Calculated properties

| Formula | Space group | Case | Method | Remark | Result | observed |
|---|---|---|---|---|---|---|
| MnSc7W12O48 | P1, No. 1 | - | PBE0 | the magnetic order is undecided | magnetic moment 0.06 μB/atom | - |
| YB4 (yttrium tetraboride) | P4/mbm, No. 127 | (211) surface | r2SCAN meta-GGA | - | surface energy 2.17 J/m2 | - |
| Ca16AlMo15O48 | P-1, No. 2 | - | r²SCAN+U | - | density 5.02 g/cm³; energy above competing phases 10 meV/atom | - |
| KLaTe4 | P4/nbm, No. 125 | - | r2SCAN meta-GGA | - | volume 36.6 Å³/atom | - |
| L21 MgNi2Sn (331) | - | spin-restricted | r2SCAN meta-GGA | - | surface energy 1.27 J/m2 | - |
| BaMg2F6 | P4/mmm | (101) surface | r2SCAN meta-GGA | - | surface energy 0.51 J/m2 | - |
| Sr2IrO4 (distrontium iridium tetroxide) | Pbam, No. 55 | - | r2SCAN meta-GGA | - | largest atomic moment 0.45 μB; magnetisation 0.00 T; size of the spin polarisation at Fermi level 0.00 %; lead of parallel spins over the best other order -2 meV per magnetic atom | Sr2IrO4 (I41/acd): ordered moment = 0.3 μB (for Ir); Sr2IrO4 (K2NiF4 type): saturation moment per atom = 0.02 μB (in a saturating field, weak ferromagnetism of canted antiferromagnet, isothermal magnetisation) |
| chalcopyrite cadmium tin diphosphide (001) | - | - | the study of adsorption in HSE06 (starting from r²SCAN+rVV10's structures) | - | adsorption energy of CO by HSE06 -0.13 eV | - |
| Cd3O2S | Cc, No. 9 | - | r2SCAN meta-GGA | - | shear modulus 16 GPa; Young's modulus 45 GPa | - |
| L21 ScNi2Ga | - | - | RPA on RPBE's orbitals, for r²SCAN's lowest face | - | surface energy by the RPA 1.68 J/m² | - |
| rock-salt barium monoxide (100) | - | - | r2SCAN meta-GGA | - | ionization potential 3.21 eV | BaO (Fm-3m): ionisation energy = 5 eV (photoemission threshold) |
| BaIn2P2 | P2_1/m, No. 11 | neutral In-site vacancy | r²SCAN+rVV10 | - | change of the net moment by a vacancy 0.00 μB | - |
| K3SbO4 | P2/c, No. 13 | - | r2SCAN meta-GGA | - | shear modulus 21 GPa; Young's modulus 57 GPa | - |
| Cu16GaB15Se32 | I-4, No. 82 | - | r²SCANh | - | density 5.71 g/cm³; energy above competing phases 10 meV/atom | - |
| AgTaWO6 | R3, No. 146 | - | r²SCAN with spin-orbit coupling | - | share of the conduction edge's spins on one axis in r2SCAN 100 %; overall share of the conduction edge's spins on one axis in r2SCAN 100 %; valley splitting of the valence edge in r2SCAN 29 meV | - |
| InTaO4 (indium orthotantalate) | C2/m, No. 12 | - | r2SCAN meta-GGA | - | magnetic moment 0.00 μB/atom | - |